At the LDA level, ordered Mg0.25Hg0.5Zn0.25Te in I-4, no. 82 (remark: doubtful: it includes the strain energy of another functional's geometry) shows an energy of formation of -0.38 eV per atom. According to r²SCAN, Ga3BN2P2 in P3m1, no. 156 (at a pressure of 6 GPa) has a volume of 13.5 Å³ per atom. According to r2SCAN+D3(BJ), TaNbS4 in R3m has a density of states within about 0.2 eV of the Fermi level of 0.610 states/eV per atom, a shear modulus (Hill average) of 35.09 GPa, a Young's modulus (Hill average) of 86.17 GPa, an elastic constant C11 of 195.4 GPa, an elastic constant C12 of 54.01 GPa and an elastic constant C13 of 9.09 GPa. At the LDA+U level, K2CdCl2Br2 in I4/mmm, no. 139 shows a mean electron mass of 0.42 electron masses. According to r2SCAN+rVV10, PtAs2O2 in R-3m (remark: doubtful) has a density of states within about 0.2 eV of the Fermi level of 0.328 states/eV per atom. At the HSE06 level, Hf2ZrVO8 in P-42m shows a net moment of 0.08 μB per atom. According to SG4, Pb3CdSnTe5 in R3m (remark: doubtful: it includes the strain energy of another functional's geometry) has an energy of formation of -0.31 eV per atom. At the r²SCAN level, NbPd3Ge2 in P63/mmc, no. 194 shows a volume of 15.5 Å³ per atom. According to r²SCAN, LiCN in Pnma, no. 62 (+2.4% [001]/[010] shear strain) has a theoretical band gap of 5.93 eV. At the PBEsol+DMFT level, NaSr2Fe2N3 in C2/c, no. 15 shows a theoretical band gap of 0.00 eV. At the PBEsol level, LuScH4F2 in I4/mmm, no. 139 shows a hole mass (harmonic mean over directions) of 0.601 m_e. According to HSE06, MgHfZn in P4/nmm, no. 129 has an energy of formation of -0.10 eV per atom.